Simulation summary

Q: What does CHGNet 0.3.0 (machine-learned potential) give for BaFePtP2 [F222, #22] ([110] axis strained uniaxially by -3%)?
A: The E_strained − E_unstrained is 1.200 meV per atom and the σ_uniaxial (tensile > 0) is -1.089 GPa.